DFT results

1. La$_{2}$Ni$_{2}$Al [Cmmm]: DFT (r2SCAN) formation enthalpy -0.36 eV atom⁻¹